the transition state of the gas-phase protolysis GeH(OCH3)3 + CH3OH → Ge(OCH3)4 + H2, singlet path by ωB97X-D3(BJ) => bond-breaking Ge···H distance 1.88 Å, Mayer bond order of the breaking Ge–H bond 0.46, bond-breaking H···O distance 1.19 Å, Mayer bond order of the breaking H–O bond 0.45, forming Ge–O bond length 1.94 Å, Mayer bond order between the bond-forming Ge and O atoms 0.61
transition state in the aqueous cleavage of the Ge-H bond of GeH(SiH3)2-H (a cluster model of SiGe) by HF with H3O⁺, 3 further explicit waters, etchant at 1 mol/L, its parts already together, direct path with no adduct; at this point: Ge-F forms, Ge-H breaks and 3 H transfers by B3LYP-D4/C-PCM => Ge–H_LG distance (LG: leaving group) 1.783 Å, absolute value of the imaginary frequency 705 1/cm, forming Ge–F bond distance 2.210 Å, angle between the forming bond and the leaving-group bond 177 deg